{"formula": "monoclinic Al4N2PSb", "sg": "Pm", "xc": "GGA-PBEsol", "frequency of the lowest Γ-point optical mode (negative values denote imaginary frequencies) [cm⁻¹]": 68.69}